| crystal | space group | system | theory | remark | result |
|---|---|---|---|---|---|
| NbS4W | P-6m2 | - | rev-vdW-DF2 | - | N(E) within ~0.2 eV of E_F 0.455 states/eV per atom; G_Hill 34.07 GPa; E_VRH 85.23 GPa; single-crystal elastic constant C11 206.6 GPa; single-crystal elastic constant C12 59.64 GPa; single-crystal elastic constant C13 9.20 GPa |
| sulfur (S) | Pm-3m | at 1.5 gigapascals | rSCAN | - | N(E) within ~0.2 eV of E_F 0.435 states/eV per atom |
| CaSe2Te | P4mm | - | HSE | doubtful: the k-mesh, or the interpolation on it, may be too coarse | N(E) within ~0.2 eV of E_F 0.078 states/eV per atom |
| MoS2Se2V | R3m | -2.4% (0001) biaxial strain, out-of-plane dimension fixed | rev-vdW-DF2 | - | N(E) within ~0.2 eV of E_F 0.320 states/eV per atom; spin polarization near the Fermi level -19.27 %; maximum atom-resolved spin moment 0.640 μ_B; energy difference ΔE with respect to the unstrained lattice 16.14 meV/atom; average in-plane stress (tensile positive) -5.863 GPa |
| Ag3AuInNi | P-6m2 | in the NiAuCu3In lattice | GGA-PBEsol | - | N(E) within ~0.2 eV of E_F 0.317 states/eV per atom |
| C2Ge5SiSn2 | Cm | under biaxial strain of +2% in the (001) plane | vdW-DF2 | - | N(E) within ~0.2 eV of E_F 0.076 states/eV per atom |
| titanium monoselenide (TiSe) | Pnma | under biaxial strain of -1.2% in the (001) plane | GGA-PBEsol | - | N(E) within ~0.2 eV of E_F 0.534 states/eV per atom; energy difference ΔE with respect to the unstrained lattice 2.957 meV/atom; average in-plane stress (tensile positive) -2.222 GPa |
| ScPt5Sb | P4/mmm | at 1.5 GPa | HSE | - | N(E) within ~0.2 eV of E_F 0.087 states/eV per atom |
| 2H-NbSe2 | P63/mmc | -1% uniaxial strain along [11-20] | r2SCAN+D3(BJ) | - | N(E) within ~0.2 eV of E_F 0.914 states/eV per atom; energy difference ΔE with respect to the unstrained lattice 0.928 meV/atom; stress along the uniaxial loading direction (positive for tension) -1.353 GPa |
| Hf4Mo | R-3m | - | vdW-DF-cx | - | N(E) within ~0.2 eV of E_F 0.849 states/eV per atom |
| Ga2Rh | P4/mmm | in the CoGa2 lattice | SCAN | - | N(E) within ~0.2 eV of E_F 0.371 states/eV per atom; Fermi-surface average of v_F 8.109 10⁵ m/s |
| CGeSn6 | R3m | - | r²SCAN | - | N(E) within ~0.2 eV of E_F 0.287 states/eV per atom |
| GeInNbTa | P-3m1 | - | MGGAC | - | N(E) within ~0.2 eV of E_F 0.670 states/eV per atom |
| In2Sb7 | P-31m | - | r²SCAN | doubtful | N(E) within ~0.2 eV of E_F 0.326 states/eV per atom |
| LiY2Cu2 | P4/mbm | - | GGA-PBEsol | doubtful | N(E) within ~0.2 eV of E_F 0.824 states/eV per atom |
| bcc chromium | - | under biaxial strain of -1% in the (001) plane | GGA-PBEsol | - | N(E) within ~0.2 eV of E_F 0.690 states/eV per atom; Fermi-surface average of v_F 5.364 10⁵ m/s; energy difference ΔE with respect to the unstrained lattice 4.738 meV/atom; average in-plane stress (tensile positive) -6.072 GPa |
| AuNb | P4/mmm | - | mBEEF | - | N(E) within ~0.2 eV of E_F 0.686 states/eV per atom; Fermi-surface average of v_F 5.928 10⁵ m/s |
| Ag2AlCu2 | Imm2 | uniaxially strained by -2% along [100] | DFT-LDA | - | N(E) within ~0.2 eV of E_F 0.268 states/eV per atom |
| FeMgSc2 | P4/mmm | under biaxial strain of +1% in the (001) plane | r²SCAN | - | N(E) within ~0.2 eV of E_F 0.339 states/eV per atom; energy difference ΔE with respect to the unstrained lattice 1.880 meV/atom; average in-plane stress (tensile positive) 1.452 GPa |
| Ga2InNi6 | C2/m | in the Ni6Ga2Al lattice | r²SCAN | - | N(E) within ~0.2 eV of E_F 0.723 states/eV per atom |
| Al6MoW2 | C222 | - | r²SCAN | - | N(E) within ~0.2 eV of E_F 0.668 states/eV per atom |
| NiPdPt2Zr4 | Pm | +1.6% (001) biaxial strain, out-of-plane dimension fixed | r2SCAN-L | - | N(E) within ~0.2 eV of E_F 0.800 states/eV per atom |
| Al2Ga2Lu | I4/mmm | under biaxial strain of +2% in the (001) plane | r2SCAN-L | - | N(E) within ~0.2 eV of E_F 0.458 states/eV per atom; average in-plane stress (tensile positive) 2.281 GPa |
| TiCo2NiSi5 | P3m1 | +1.6% uniaxial strain along [11-20], other dimensions held | r²SCAN | - | N(E) within ~0.2 eV of E_F 0.373 states/eV per atom; energy difference ΔE with respect to the unstrained lattice 2.907 meV/atom; stress along the uniaxial loading direction (positive for tension) 4.559 GPa |